Computed values

compound	space group	method	result
TlFe$_2$S$_2$	No. 63	r2SCAN	barycentre of the filled part of the S 3p band referenced to the valence band edge E$_v$ -4.75 eV
Li$_2$MnGe$_3$O$_8$	No. 166	r²SCAN+U shifted to the HSE06 gap	direct optical absorption onset E$_{onset}$ at 1 μm⁻¹ 5.25 eV; computed E$_{onset}$ − E$_g$ 2.36 eV; direct optical absorption onset E$_{onset}$ at 10 μm⁻¹ 6.16 eV; direct absorption coefficient at 589 nm 0.00 per μm; η$_{max}$ of an ideal 0.5 μm thick solar cell (direct transitions only) 0.3 %